First-principles data

With SCAN, we obtain for Mg4GeSn (R-3m) (remark: doubtful: it includes the strain energy of another functional's geometry) an E_f of -0.25 eV atom⁻¹.

Calculations on SnZnLa2 (Pmm2) with BLYP (remark: doubtful: it includes the strain energy of another functional's geometry) yield an E_f of -0.50 eV atom⁻¹.

With PET-MAD-S 1.6 (machine-learned potential), we obtain for AuCuIn2 (Amm2) (remark: doubtful: it relaxed to a cell whose proportions differ from the given one's by over 8%) an E_f of -0.06 eV atom⁻¹.

Calculations on Cd3BaO4 (Cmmm) with MACE-MPA-0 (machine-learned potential) yield an E_f of -1.37 eV atom⁻¹.